Simulation summary

Calculations on Pd2SnSe3 (palladium tin selenide) (space group P-3m1, #164) with r²SCAN yield a colour CIELAB (L*) of 81, a colour CIELAB (a*) of -2, a colour CIELAB (b*) of 5 and a colour CIELAB (C*) of 5.
With r²SCAN+rVV10, we obtain for La6MgTe8 (lanthanum magnesium telluride) (space group Fm-3m, #225) a colour CIELAB (L*) of 47, a colour CIELAB (a*) of 4, a colour CIELAB (b*) of -15 and a colour CIELAB (C*) of 15.